First-principles data

Formula & Case & Method & Remark & Harmonic vibrational frequency of the guest's 13th highest mode with the glass atoms frozen [cm-1] & Harmonic vibrational frequency of the guest's 14th highest mode with the glass atoms frozen [cm-1] \\
\hline
normal-density amorphous SiO$_2$ generated by bond switching & one CH4 molecule, guest at the saddle point in one glass model's migration bottleneck, inside a ring with 7 Si and 7 O members, centred 2.22 Å from the nearest atom before gas insertion, tightest contact H to O 2.11 Å & r2SCAN+rVV10 & the glass is a bond-switching model & 330 & 310 \\